Calculated properties

Task: estimate the r2SCAN+rVV10 result for GeTeSe (space group P-4, #81).
Answer: mass per unit volume 5.10 g/cm3, E_compound − E_competing phases 18 meV per atom and cohesive energy 3.24 eV atom⁻¹
When GeTeSe (α) is measured, the density is 5.6 g/cm³.

Q: What does G0W0@r2SCAN give for (SF₆)(F₂) (space group P-1, #2)?
A: The calculated difference between the direct and fundamental G0W0 band gaps without excitonic effects is 0.00 eV.

Task: estimate the derived from HSE06, and from the study of doping limits (r2SCAN+rVV10, against HSE06's band edges) result for KInGe₄Se₉S (space group C2, #5).
Answer: Fermi energy range ΔEF between the two doping limits 0.43 eV

Task: estimate the r²SCAN result for Hf₅TiC₆ (space group P4/mmm, #123).
Answer: volume per atom 12 Å³/atom